compound  space group  case  theory  remark  result
rhombohedral sodium gallate  R-3m, No. 166  +3% biaxial strain in the (0001) plane  vdW-DF3-opt2  doubtful; without LO-TO splitting  top optical phonon 521 cm⁻¹
tetragonal calcium iridium gallium nitride (Ca2IrGaN)  P4/mmm, No. 123  -  DFT-PBEsol  -  volume 19 Å³ per atom
trigonal Ga4B2As3Sb3  P3m1, No. 156  -  MACE-MPA-0 (machine-learned potential)  without LO-TO splitting  top optical phonon 438 cm⁻¹
cubic intermetallic ZrV3Ru4  Im-3m, No. 229  -  AM05  -  net moment 0.2 μB per atom
trigonal tin platinum selenide (SnPt2Se6)  P-3m1, No. 164  at 8 GPa  MGGAC  -  density of states within about 0.2 eV of the Fermi level 0.094 states/eV per atom
orthorhombic chlorogermane  Cmc2_1, No. 36  at 3 GPa  HSE06+D3  -  computed band gap 5.9 eV
AgCuCl6  R-3  -  DFT (r2SCAN)  -  density of states within about 0.2 eV of the Fermi level 0.746 states/eV per atom
tetragonal intermetallic Ca2La2Ru  P4/mmm, No. 123  -  DFT (r2SCAN)  doubtful  Drude plasma energy (along c) 2.440 eV; resistivity times mean free path, ρλ (along c) 34.23 10⁻¹⁶ Ω m²